First-principles data

formula  space group  case  experimental value  method  remark  result
ScHfZr2N4  R-3m, no. 166  -  -  r2SCAN meta-GGA  -  theoretical E_g 0.00 eV
Sc2Ru4SnTe(111) surface  P4/mmm, no. 123  -  -  r2SCAN meta-GGA  -  electron work function 3.74 eV
PtHf7V8W4O48  P1, no. 1  -  -  r2SCAN meta-GGA  -  average volume per atom 17.2 Å³ per atom
Li2Hf3Te7  R3  (0001) surface  -  r2SCAN meta-GGA  may be polar  γ_surf 0.24 J/m²
ordered SiSe1.5S0.5  C2, no. 5  -  -  r²SCAN+rVV10  -  mass per unit volume 3.65 g cm⁻³; formation energy ΔE_cp relative to the most competing phases 10 meV atom⁻¹; cohesion energy 4.02 eV per atom
NiAs-type magnesium monosulfide  -  -  MgS (cubic, Fm-3m): density = 2.68 g/cm³ (298 K)  HSEsol  -  theoretical E_g^dir 4.75 eV; mass per unit volume 2.70 g cm⁻³; formation energy ΔE_cp relative to the most competing phases 29 meV atom⁻¹
BaTbCuTeS2(012) surface  Pnma, no. 62  -  -  r2SCAN meta-GGA  -  γ_surf 0.52 J/m²
Ti15Mo5N19  P4/m, no. 83  -  -  r2SCAN meta-GGA  -  mass per unit volume 6.38 g cm⁻³; formation energy ΔE_cp relative to the most competing phases 46 meV atom⁻¹; cohesion energy 6.42 eV per atom; N(E_F) 0.39 per eV per atom
MgTi3C2N2  R-3m, no. 166  -  -  r2SCAN meta-GGA  -  shear modulus 181 GPa; E 433 GPa
ScZr2V3N3  Pmm2, no. 25  -  -  r2SCAN meta-GGA  -  largest atomic magnetic moment 1.01 μB; volume magnetization μ_0M 0.01 T; abs((N_↑ − N_↓)/(N_↑ + N_↓)) at E_F 4 %
Ni2AlGe  P2_1, no. 4  -  -  r2SCAN meta-GGA  -  net magnetic moment μ 0.00 μB per atom
RbLiO  Pnma, no. 62  -  -  r2SCAN meta-GGA  -  net magnetic moment μ 0.00 μB per atom